According to r²SCAN, the 121Sb Mössbauer resonance in NaLi$_{2}$SbCl$_{6}$ in R3 has a Sb isomer shift δ (vs. InSb) of -10.19 mm/s, a quadrupole coupling eQV_zz at the Sb site of 1.94 mm/s, an antimony electric field gradient (V$_{zz}$) of -4.41 ×10²¹ V/m² and an asymmetry parameter η of the Sb EFG tensor of 0.00.

According to r²SCAN, the 121Sb Mössbauer resonance in Ti$_{2}$Sb in P4/nmm has a Sb isomer shift δ (vs. InSb) of 2.38 mm/s, a quadrupole coupling eQV_zz at the Sb site of 1.54 mm/s, an antimony electric field gradient (V$_{zz}$) of -3.50 ×10²¹ V/m² and an asymmetry parameter η of the Sb EFG tensor of 0.00.

According to r2SCAN+rVV10, the 121Sb Mössbauer resonance in TlCaSbI$_{6}$ in P312 has a Sb isomer shift δ (vs. InSb) of -8.47 mm/s, a quadrupole coupling eQV_zz at the Sb site of 0.08 mm/s, an antimony electric field gradient (V$_{zz}$) of -0.171 ×10²¹ V/m² and an asymmetry parameter η of the Sb EFG tensor of 0.00.

At the r²SCAN level, the 121Sb Mössbauer resonance in ordered Hf$_{0.5}$Zr$_{0.5}$Sb$_{0.5}$As$_{0.5}$ in P$\bar{3}$m1 shows a Sb isomer shift δ (vs. InSb) of 1.59 mm/s, a quadrupole coupling eQV_zz at the Sb site of 1.42 mm/s, an antimony electric field gradient (V$_{zz}$) of -3.25 ×10²¹ V/m² and an asymmetry parameter η of the Sb EFG tensor of 0.00.

According to r²SCAN, the 121Sb Mössbauer spectrum of La2CrSbO7 in Imma has a Sb isomer shift δ (vs. InSb) of 7.64 mm/s, a quadrupole coupling eQV_zz at the Sb site of -5.09 mm/s, an antimony electric field gradient (V$_{zz}$) of 11.6 ×10²¹ V/m² and an asymmetry parameter η of the Sb EFG tensor of 0.19.

At the r2SCAN+rVV10 level, the 121Sb Mössbauer resonance in Ba$_{2}$CdBiSb in Cmc2$_{1}$ shows a Sb isomer shift δ (vs. InSb) of 0.73 mm/s, a quadrupole coupling eQV_zz at the Sb site of 8.34 mm/s, an antimony electric field gradient (V$_{zz}$) of -19.0 ×10²¹ V/m² and an asymmetry parameter η of the Sb EFG tensor of 0.69.

According to r²SCAN, the 121Sb Mössbauer resonance in Ni$_{8}$In$_{2}$Sb in C2/m has a Sb isomer shift δ (vs. InSb) of 3.37 mm/s, a quadrupole coupling eQV_zz at the Sb site of 2.17 mm/s, an antimony electric field gradient (V$_{zz}$) of -4.95 ×10²¹ V/m² and an asymmetry parameter η of the Sb EFG tensor of 0.42.

At the r²SCAN level, the 121Sb Mössbauer resonance in Y$_{2}$NiSb in Pnma shows a Sb isomer shift δ (vs. InSb) of 1.86 mm/s, a quadrupole coupling eQV_zz at the Sb site of -2.66 mm/s, an antimony electric field gradient (V$_{zz}$) of 6.07 ×10²¹ V/m² and an asymmetry parameter η of the Sb EFG tensor of 0.50.